Simulation summary

Within r²SCAN, Pb₂ZrHfO₆ (R3m) is found to have a hole mass (harmonic mean over directions) of 0.900 m_e. LiTlCl₂ (Cmcm) was studied in LDA, where its hole mass (harmonic mean over directions) equals 1.058 m_e.